DFT results

At the r2SCAN level, Ca2Co4GaP3 (space group P4mm) shows a formation enthalpy of -0.73 eV atom⁻¹.

At the r²SCAN+rVV10 level, MnNb2TeS3 (space group Cc) shows a formation enthalpy of -1.07 eV atom⁻¹.

At the r2SCAN level, YIr3B2 (space group P6/mmm) shows a formation enthalpy of -0.76 eV atom⁻¹.

At the r²SCAN+U level, Ac2NiPdO6 (space group C2/m) shows a formation enthalpy of -2.42 eV atom⁻¹.

At the r2SCAN level, ordered Ba0.5Sr0.5O (space group P6_3/mmc) shows a formation enthalpy of -2.86 eV atom⁻¹.

At the r²SCAN+rVV10 level, K2H4Si3B2O12 (space group Fdd2) shows a formation enthalpy of -2.35 eV atom⁻¹.

At the r2SCAN level, K2Ga4O7 (space group P-31m) shows a formation enthalpy of -2.07 eV atom⁻¹.

According to r2SCAN, Li2FeSi (space group F-43m) has a formation enthalpy of -0.10 eV atom⁻¹.

According to r2SCAN, CuNi2O3 (space group Cmcm) has a formation enthalpy of -1.01 eV atom⁻¹.

According to PBE, Cs2Ag3Se2Cl (space group R-3m) has a formation enthalpy of -0.83 eV atom⁻¹.

According to r²SCAN+rVV10, MnThSe3 (space group Cmcm) has a formation enthalpy of -1.59 eV atom⁻¹.

According to PBE, LiAl2C2 (space group P-3m1) has a formation enthalpy of 0.13 eV atom⁻¹.